Calculated properties

[DD-PBE0 on HSE06 geometries] hexagonal lanthanum oxide (P-3m1), (Si_La–Y_La) defect complex, charge 0, spin 1/2, about Cs symmetry, nucleus: La with 7 O at 2.39 to 2.88 Å, 3.69 Å from the atom with the most spin, mean of 2 alike (remark: this charge is never the stable one; the isotropic part lacks core polarization): isotropic hyperfine constant a_iso of ¹³⁹La = 26.7 MHz, lanthanum-139 axial hyperfine parameter b (with A∥ = a + 2b) = 9.90 MHz